{"compound": "α-quartz SiO2", "space_group": "P3221", "system": "vacancy-Sn pair (V_Si–Sn_Si), N↑ − N↓ equivalent to 0 μB at q = -2 and 1 μB at q = -3", "method": "DD-r2SCAN", "remark": "the same atoms are lower as another defect; a lower electronic state was found; it has rearranged away from the named sites; one charge is never the lowest (negative U); an unsure charge correction; such values missed their lab check", "vertical photoionisation energy for electron release from charge state -3 [eV]": 8.70, "Eem for hole capture at q = -3 (vertical, if radiative) [eV]": 1.89}
{"compound": "zinc-blende Si0.5Ge0.5", "system": "vacancy-P pair (V_Ge–P_Si), ordered alloy, total magnetic moment 0 μB for q = -1 and 1 μB for q = -2", "method": "r2SCAN", "remark": "the same atoms are lower as another defect; one charge would lose its carrier to a band; such energies were too low in their lab check", "vertical photoionisation energy for electron release from charge state -2 [eV]": 0.08, "Eem for hole capture at q = -2 (vertical, if radiative) [eV]": 0.70}
{"compound": "C-type Y2O3", "system": "Fe atom occupying an Y lattice site (Fe_Y), Y site, CN = 6 (O), d_avg = 2.28 Å, M = 4 μB (q = -1), 3 μB (q = -2), metastable at q = -1", "method": "HISS", "remark": "such values missed their lab check", "vertical photoionisation energy for electron release from charge state -2 [eV]": 1.92}
{"compound": "C", "space_group": "Fd-3m", "system": "N on C's site next to a vacancy of C, net spin 2 μB at charge -1 and 1 μB at charge -2", "method": "r2SCAN", "remark": "such energies were too low in their lab check", "vertical photoionisation energy for electron release from charge state -2 [eV]": 0.14, "Eem for hole capture at q = -2 (vertical, if radiative) [eV]": 4.21}